According to r2SCAN meta-GGA, Y₄C (P3̄m1, #164) has a surface energy γ of the lowest-energy face in its most stable termination of 0.69 J m⁻² and an electron work function for the energetically most favorable surface orientation and termination of 3.54 eV.
At the r2SCAN meta-GGA level, Sc₂LaO₄ (Cmcm, #63) shows a surface energy γ of the lowest-energy face in its most stable termination of 0.97 J m⁻² and an electron work function for the energetically most favorable surface orientation and termination of 2.49 eV.
At the r2SCAN meta-GGA level, Pd₅Li₂Te (I4/mmm, #139) shows a surface energy γ of the lowest-energy face in its most stable termination of 0.54 J m⁻².
At the r²SCAN+rVV10 level, NaCl-type scandium antimonide shows a surface energy γ of the lowest-energy face in its most stable termination of 0.75 J m⁻² and an electron work function for the energetically most favorable surface orientation and termination of 4.33 eV.
At the r2SCAN meta-GGA level, TaTi₃C₄ (Pm3̄m, #221) shows a surface energy γ of the lowest-energy face in its most stable termination of 1.64 J m⁻² and an electron work function for the energetically most favorable surface orientation and termination of 3.88 eV.
At the r2SCAN meta-GGA level, Zn₂Sr₃Sb₄ (C2/m, #12) shows a surface energy γ of the lowest-energy face in its most stable termination of 0.36 J m⁻².
At the r2SCAN meta-GGA level, CuZr₄O₂ (Cmcm, #63) shows a surface energy γ of the lowest-energy face in its most stable termination of 1.62 J m⁻² and an electron work function for the energetically most favorable surface orientation and termination of 3.37 eV.
According to r2SCAN meta-GGA, Zr₃Mg (Pm3̄m, #221) has a surface energy γ of the lowest-energy face in its most stable termination of 0.74 J m⁻² and an electron work function for the energetically most favorable surface orientation and termination of 3.01 eV.
At the r2SCAN meta-GGA level, Ir₇Mn (Fm3̄m, #225) shows a surface energy γ of the lowest-energy face in its most stable termination of 2.40 J m⁻² and an electron work function for the energetically most favorable surface orientation and termination of 5.51 eV.
At the r2SCAN meta-GGA level, Pb₄Au (Ccce, #68) shows a surface energy γ of the lowest-energy face in its most stable termination of 0.25 J m⁻² and an electron work function for the energetically most favorable surface orientation and termination of 3.67 eV.
According to DFT (PBEsol), W₂Ta₈Ti (C2/m, #12) has a surface energy γ of the lowest-energy face in its most stable termination of 2.35 J m⁻² and an electron work function for the energetically most favorable surface orientation and termination of 4.36 eV.
At the r²SCAN+rVV10 level, V₆NaSe₈ (R3̄, #148) shows a surface energy γ of the lowest-energy face in its most stable termination of 0.50 J m⁻².
At the r²SCAN+rVV10 level, InGe3Bi (P21/m) shows a surface energy γ of the lowest-energy face in its most stable termination of 0.42 J m⁻² and an electron work function for the energetically most favorable surface orientation and termination of 4.19 eV.
At the r2SCAN meta-GGA level, InRhAu₂ (P4mm, #99) shows a surface energy γ of the lowest-energy face in its most stable termination of 0.72 J m⁻² and an electron work function for the energetically most favorable surface orientation and termination of 4.85 eV.
According to r2SCAN meta-GGA, SnLa₂As (Cmcm, #63) has a surface energy γ of the lowest-energy face in its most stable termination of 0.64 J m⁻² and an electron work function for the energetically most favorable surface orientation and termination of 3.27 eV.
At the r2SCAN meta-GGA level, W₅Ta₆Ti (Immm, #71) shows a surface energy γ of the lowest-energy face in its most stable termination of 2.54 J m⁻² and an electron work function for the energetically most favorable surface orientation and termination of 4.66 eV.
According to r²SCAN+rVV10, Ni₂Co₂MgY (Imm2, #44) has a surface energy γ of the lowest-energy face in its most stable termination of 1.38 J m⁻².
According to r2SCAN meta-GGA, RhTcHf₂ (Fm3̄m, #225) has a surface energy γ of the lowest-energy face in its most stable termination of 2.06 J m⁻² and an electron work function for the energetically most favorable surface orientation and termination of 4.33 eV.
According to r2SCAN meta-GGA, A15 triniobium aluminide has a surface energy γ of the lowest-energy face in its most stable termination of 2.10 J m⁻².
At the r²SCAN+rVV10 level, RhZrGe (Pnma, #62) shows a surface energy γ of the lowest-energy face in its most stable termination of 2.06 J m⁻².
At the r²SCAN+rVV10 level, Sc4NiTe (Pnma) shows a surface energy γ of the lowest-energy face in its most stable termination of 0.94 J m⁻² and an electron work function for the energetically most favorable surface orientation and termination of 4.21 eV.
At the r²SCAN+rVV10 level, 1T-hafnium ditelluride (P3̄m1, #164) shows a surface energy γ of the lowest-energy face in its most stable termination of 0.17 J m⁻² and an electron work function for the energetically most favorable surface orientation and termination of 4.89 eV.
At the r2SCAN meta-GGA level, Sc₄SiTe₃ (P6₃/mmc, #194) shows a surface energy γ of the lowest-energy face in its most stable termination of 0.72 J m⁻².
At the r2SCAN meta-GGA level, Sc5As2Se (Pnma) shows a surface energy γ of the lowest-energy face in its most stable termination of 0.93 J m⁻².